rhombohedral GaSn2Bi (R3m, no. 160) by r2SCAN+rVV10 (remark: with spin-orbit coupling) → energy above the lowest-energy combination of other phases 32 meV atom⁻¹
CaAu6Al4 (P-6m2) by r2SCAN (remark: with spin-orbit coupling) → energy above the lowest-energy combination of other phases 52 meV atom⁻¹